Q: What does r²SCAN give for an As dangling bond (backed by one Al, one Ga and one In) with Se in place of the As near the interface of Al2O3 on As-terminated In0.5Ga0.5As(001) (1.1 Å into the In0.5Ga0.5As from interface 1, the upper As-terminated (001) face of In0.5Ga0.5As against Al2O3) (remark: one site in one model; shallow levels aren't counted)?
A: The stable charge across the gap of In0.5Ga0.5As is 0.00 e.